First-principles data

gas-phase dissociation WCl5(NCMe)⁻ → WCl4(NCMe)⁻ (rearranged) + Cl, NCMe: acetonitrile / ωB97M-V//ωB97X-D3(BJ) (remark: not checked against measurements; the ion may have a lower form) / dissociation energy D_0 3.48 eV
H-covered Si(001)-2×1, reaction GeH3SiH3(g) + H* → GeH3* + SiH4(g) (exchange with a surface group; the molecule's Ge atom gives one of its own H atoms to the leaving group, and takes the surface's) at a surface Ge atom next to Si, 2.36 nm² cell / transition-state theory on RPBE//r2SCAN+rVV10 (remark: not checked against measurements) / log10 of the number of barrier crossings per second per free site from the gas at 1 Torr and 400 °C -11.2 / log10 of the number of barrier crossings per second per free site from the gas at 1 Torr and 600 °C -7.9 / log10 of the number of barrier crossings per second per free site from the gas at 1 Torr and 800 °C -5.8 / log10 of the number of barrier crossings per second per free site from the gas at 1 Torr and 1000 °C -4.3
amorphous Si3N4 with 4.3 F and 4.3 NH per nm², band of the antisymmetric Si-N stretch of NH bonded to two Si (one mode per cell), 1.2 nm² surface cell / PBEsol (remark: not checked against measurements; one small patch, and a learned potential made the glass) / out-of-plane IR intensity per cell 0.2 km/mol
aqueous cleavage of the Si-Ge bond of SiH2-Ge on an edge of a ten-atom cage cut from silicon and capped with H, as on a (100) face, with Si elsewhere (a cluster model of SiGe) by HF, with 3 extra explicit water molecules and 1 M etchant, via an associative route other than the lowest route identified / LC-ωPBE-D3(BJ)/SMD//B3LYP-D4 (remark: this method missed its lab check; ωB97M-V's barriers for Ge and SiGe are far above those from measured etch rates) / activation free energy at 25 °C (largest rise from the reactants or any earlier minimum) 116.9 kJ mol⁻¹
Bi solute at the Σ11 (332)/[1-10] symmetrical tilt grain boundary of bcc Mo, solute swapped for a Mo atom 1.9 Å from the plane of the boundary, one per 0.93 nm² of boundary area / r2SCAN (remark: this method missed its lab check) / segregation energy relative to a substitutional site in bulk Mo (negative = favorable segregation) -0.55 eV
amorphous phase of In-Ga-Zn-O with 10:1:1 cation stoichiometry, In atom (bonded to 5 O; 3.40 Å from the defect) at an O vacancy with one H 2.3 Å away (charge -1; as H on metal; the missing O was bonded to 3 In; the metals nearest to the vacant site are In at 1.5 Å, In at 1.9 Å, In at 2.3 Å, In at 3.1 Å and In at 3.5 Å) / r2SCAN (remark: such values missed their lab check, which had only other elements; a learned potential made the glass; it may ionize in a larger cell; metals trap two of the electrons, and in HSE06 such forms are almost never as stable as charge +1) / quadrupole coupling constant C_Q of ¹¹⁵In 137 MHz / quadrupole asymmetry parameter η 0.67
aqueous cleavage of the Si-Si bond of SiH2-SiH2 in the ring SiH2(SiH2)5 (a cluster model of amorphous silicon) by HF, associative attack at 1 molar etchant, with 3 more water molecules included explicitly / ωB97M-V/C-PCM//B3LYP-D4 (remark: this method missed its lab check; in ωB97M-V/SMD it lies below a neighboring minimum, so is no barrier from that side) / relative Gibbs free energy of TS1 (Si-F bond forming and 2 H transfers, 25 °C, separated reactants set to zero) 93.6 kJ mol⁻¹
gaseous BMeCl, name: chloro(methyl)boron / binary-encounter-Bethe (BEB) theory on G0W0 levels//ωB97X-D3(BJ) (remark: not checked against measurements) / electron impact energy at maximum σ_ion 68 eV
Ge(111) surface with each topmost Ge atom bonded to one H atom, etch step (*Ge)SiHCl2 + H2O(g) → *GeH + SiHCl2(OH)(g) (H2O breaking the last Si-Ge back bond), cell area 1.25 nm² / r2SCAN+rVV10 (remark: its k-points omit Γ, so the gap may be too wide) / lowest unoccupied energy level of the slab relative to vacuum after the reaction step and removal of any gaseous product -3.20 eV
amorphous InGaZnO4 of low density (5.53 g/cm³), O atom (bonded to 2 Ga and 1 Zn; 3.47 Å from the defect) at an O vacancy with one H 2.2 Å away (charge -1; as H on metal; the missing O was bonded to 2 In and 1 Ga; the metals nearest to the vacant site are In at 1.4 Å, In at 1.9 Å, Ga at 2.9 Å, Zn at 3.0 Å and Ga at 3.1 Å) / r2SCAN (remark: not checked against measurements; a learned potential made the glass; it may ionize in a larger cell; metals trap two of the electrons, and in HSE06 such forms are almost never as stable as charge +1; without the cell's charged background, about 0.2 eV higher per unit of positive charge; with the core hole its sign may differ) / O 1s binding energy shift without final-state effects, relative to the O average in the defect-free film -0.31 eV / O 1s binding energy shift without final-state effects, relative to the same atom in the absence of the defect 0.18 eV
SiH2I2* dissociation to SiH2I* + I* on the Ru/Si termination of CsCl-type RuSi(110), Cl-precovered at 7.2 nm⁻², supercell area of 0.97 nm² / rev-vdW-DF2 (remark: this method missed its lab check on clean surfaces' barriers; the layer rearranges into a higher form than its reference, and a lower one may exist; the surface itself rearranges; only an estimate, as no saddle converged) / reverse reaction barrier with respect to separately adsorbed products 0.84 eV
GaN, nearest-neighbor Mn_Ga–B_Ga pair, charge 0, spin 2, about C1 symmetry, nucleus: Mn with 4 N at 1.98 to 2.00 Å, part of the defect and with the most spin / DD-PBE0 on HSE06 geometries (remark: not checked against measurements) / ⁵⁵Mn quadrupole coupling constant C_Q -21.2 MHz
V at the coincidence interface of Cu(111) with bcc Ta(110), one solute atom per 0.78 nm², matched at 14:10 surface cells, rotated by 10.2°, Ta strained by 3.1% and -2.7% / r2SCAN (remark: this method missed its lab check; an idealized interface, with no sites tried inside the Ta; the conductor would break within itself first) / ΔW_sep per solute atom (Rice-Wang), solute on the Ta fracture surface, negative for embrittlement 0.37 eV / ΔW_sep (solute on the Ta fracture surface) 0.08 J/m^2
aqueous conversion of [Ca(C3H2O4)(OH)(H2O)5]⁻ (capped trigonal prismatic, singlet, ligand bound by 1 carboxyl O) to [Ca(C3H2O4)(OH)(H2O)4]⁻ (octahedral, singlet, ligand bound by 1 carboxyl O), balanced by liquid water; ligand, in any protonation state: malonate / LC-ωPBE-D3(BJ)/SMD//B3LYP-D4 with no outer waters (remark: not checked against measurements) / standard Gibbs energy change (ΔG°, 25 °C) -10.4 kJ mol⁻¹
amorphous phase of In-Ga-Zn-O with 1:2:1 cation stoichiometry, Ga atom (bonded to 4 O at 1.82 to 1.90 Å) (the higher in coupling of 2 such), sample 6, generated by quenching, no defect introduced / r2SCAN with semicore states (remark: such values missed their lab check; a learned potential made the glass) / quadrupole interaction constant C_Q of the ⁷¹Ga nucleus 17.7 MHz
Hacac adsorbed on Al/Ru-terminated RuAl(110), Hacac: acetylacetone (enol) / rev-vdW-DF2 / d_min(C–Ru), adsorbate C to surface Ru 2.11 Å / d_min(O–Al), adsorbate O to surface Al 1.99 Å / d_min(O–Ru), adsorbate O to surface Ru 2.21 Å / longest carbon-carbon bond length in the adsorbate 1.51 Å / longest C–O bond in the adsorbed species 1.47 Å